Computed values

HfZrSi$_4$C$_6$ (space group Cm) (+1% (001) biaxial strain) was studied in hybrid DFT (HSE06), where its lattice constant a equals 5.621 Å, its b-axis lattice constant equals 9.977 Å, its cell parameter along the c axis equals 5.505 Å, its density equals 5.188 g/cc, its average nearest-neighbour interatomic distance equals 1.931 Å and its smallest first-neighbour distance of hafnium equals 2.119 Å.
Measurements on SrCu2GeS4 (trigonal) find a density of 4.12 g/cm³ (from lattice parameters, X-ray). Within DFT (PBEsol), SrCu$_2$GeS$_4$ (space group I$\bar{4}$2m) is found to have a lattice constant a of 6.209 Å, a cell parameter along the c axis of 8.232 Å, a density of 4.349 g/cc and an average nearest-neighbour interatomic distance of 2.342 Å.